r²SCAN+rVV10 with HSE06 band edges gives cubic BaNbO$_{3}$(100)/tetragonal Pb$_{2}$ZrTiO$_{6}$(110) [perovskite (100)] (remark: this method failed a lab check: a barrier's change between two metals on one substrate) a hole barrier of 3.07 eV.

r²SCAN with HSE06 band edges predicts that Hf$_{3}$Sc/a-SiO$_{2}$ (remark: a learned potential made the glass; doubtful) has a hole barrier of 5.74 eV.

r²SCAN with HSE06 band edges predicts that HfRh/a-ZrO$_{2}$ (remark: a learned potential made the glass; doubtful) has a hole barrier of 4.10 eV.

r²SCAN+rVV10 with HSE06 band edges gives hexagonal MgB$_{2}$(10$\bar{1}$1)/orthorhombic PdSe$_{2}$(001) (remark: this method failed a lab check: a barrier's change between two metals on one substrate) a hole barrier of 0.274 eV.